Formula & Space group & Case & Theory & Remark & Result \\
\hline
ZrInAgTe$_3$ & #2 & S substituting for Te (3-fold site), substituted fraction x = 1/18 & PBEsol & - & lattice constant a 4.046 Å; lattice constant b 8.741 Å; lattice constant c 9.882 Å; mean distance from the doped site to its 3 nearest neighbours 2.523 Å; change in volume per atom -0.878 % \\
Cu$_4$Hf$_3$Si$_2$ & #189 & neutral Si vacancy, relative to the pure elements, supercell of 27 atoms & HSE06 & doubtful: it includes the strain energy of another functional's geometry & defect formation energy 3.53 eV \\
MgMoN2 & P63/mmc & Pb substituting for Mo, 1 in 8 & HSE06 & - & calculated widest gap near the Fermi level 0.483 eV; calculated gap between filled and empty levels 0.000 eV \\
SnNi$_2$La$_2$ & #127 & - & PBEsol & - & density of states within about 0.4 eV of the Fermi level 0.719 states/eV per atom \\
InAg$_2$ & #63 & (001) face, t$_{film}$ = 9.6 Å & HSE06 & doubtful: it includes the strain energy of another functional's geometry & surface energy 0.60 J/m² \\
Ca5Ag4Zn & P4/mmm & (110) surface, 10.3 Å film & r²SCAN & - & calculated band gap 0.00 eV \\
Fe$_8$Mn$_3$Si$_5$ & #221 & - & optB86b-vdW & doubtful: it includes the strain energy of another functional's geometry & energy of formation -0.41 eV per atom \\
ordered Sc$_{0.5}$In$_{0.5}$N & #51 & (010) face, t$_{film}$ = 8.1 Å & PBEsol & - & surface energy 2.14 J/m² \\